Calculated properties

CdCuW2O8 [P2]; PBE+U; max. atomic spin moment ms 0.755 μB
monoclinic W₄SeS₇ [Cm, no. 8], under biaxial strain of -2.4% in the (100) plane; DFT-PBE; harmonic average of the effective mass of holes over crystal directions 0.759 m_0